Calculated properties

When trigonal GeSb4S7 [P-3m1] (+1.5% isotropic strain within the (0001) plane) is calculated with EV93, the orientationally averaged effective hole mass (harmonic average) is 0.469 mₑ.
When cubic titanium monoxide [F-43m] is calculated with HSE, the density of states within about 0.2 eV of the Fermi energy is 0.667 states/eV per atom, the spin polarisation near the Fermi level is 42.39 % and the largest on-site spin moment is 0.145 μ_B.
We ran GGA-PBEsol on orthorhombic Nb2S5 [Pnma] and found that its volume is 23.8 A^3/atom.
When trigonal LaAl2Si2 [P-3m1] is calculated with WC, the volume is 21.4 A^3/atom.
When TaMn2Ga [P4/mmm] is calculated with LDA, the net spin moment is 0.45 Bohr magnetons per atom.
When hexagonal MoRu3Co2 [P-6m2] is calculated with LDA, the net spin moment is 0.30 Bohr magnetons per atom.
When monoclinic Cd5BeS5Se [Cm] is calculated with r²SCAN, the mass per unit volume is 4.697 g cm⁻³, the average nearest-neighbour interatomic distance is 2.413 Å, the unit-cell parameter a is 15.12 Å, the lattice parameter b is 4.028 Å, the unit-cell parameter c is 9.751 Å and the β (conventional cell) is 105.2 degrees.
When Hf4Pt4TlInSb2 [I-4] is calculated with OFR2 (remark: doubtful), the electron effective mass m* is 0.77 mₑ.
When orthorhombic Sr2CdSb2 [Cmc21] is calculated with HSE, the heat of formation is -0.97 eV/atom.
When orthorhombic MgSiB4 [Cmmm] is calculated with r²SCAN, the volume is 8.9 A^3/atom.
We ran N12 on trigonal Ba2SrAl2SnO9 [P-3m1] and found that its calculated band-gap energy is 0.00 eV.
We ran MACE-MPA-0 (machine-learned potential) on monoclinic MgCd2Sc6In3 [C2/m] and found that its compression modulus is 61 GPa.
We ran HSE on tetragonal Zr2WC2 [P4/mbm] and found that its density of states within about 0.2 eV of the Fermi energy is 0.193 states/eV per atom, its G_Hill is 143.2 GPa, its VRH Young's modulus is 358.2 GPa, its elastic modulus C11 is 454.0 GPa, its elastic modulus C12 is 154.2 GPa and its elastic modulus C13 is 125.4 GPa.
When tetragonal LiInGeSe4 [I-4] is calculated with GGA-PBEsol, the calculated min. direct gap is 1.408 eV.
When rhombohedral Ta3Sc2S6 [R32] is calculated with PET-MAD-S 1.6 (machine-learned potential), the G_Hill is 80.00 GPa, the VRH Young's modulus is 193.4 GPa, the elastic modulus C11 is 200.6 GPa, the elastic modulus C12 is 53.53 GPa, the elastic modulus C13 is 63.68 GPa and the elastic modulus C33 is 237.6 GPa.
When tetragonal Rh8Ag [I4/mmm] is calculated with LDA, the density of states within about 0.2 eV of the Fermi energy is 1.507 states/eV per atom.